First-principles data

formula & symmetry & system & theory & volume [Å³ per atom] \\
\hline
Cu5 Ni1 & C2/m, No. 12 & +1% biaxial strain in the (001) plane & r2SCAN meta-GGA & 11.4 \\